Computed values

1. monoclinic indium gallium zinc oxide InGaZnO4 (P2/m), Ga_{Zn}-O_{i} associate, S = 1/2 center in charge state 0, symmetry close to C1, host with ordered rows of Ga and Zn: r²SCAN on HSE06 geometries (remark: this charge is never the stable one) net spin on all the Ga atoms -0.01 electrons, net spin on all the In atoms 0.00 electrons, net spin on all the O atoms 0.99 electrons, net spin on all the Zn atoms 0.02 electrons